DFT results

gaseous BMe2(Me-amd), name: (N,N'-dimethylacetamidinato)dimethylborane; r2SCAN-D4//ωB97X-D3(BJ) (remark: not checked against measurements; the ion is at best metastable; a dipole-bound anion wouldn't show in this basis); adiabatic electron affinity -0.56 eV
gas-phase dissociation VH(NHMe)3 → VH(NHMe)2 + NHMe; r2SCAN-D4//ωB97X-D3(BJ) (remark: not checked against measurements); bond dissociation energy at 0 K 3.20 eV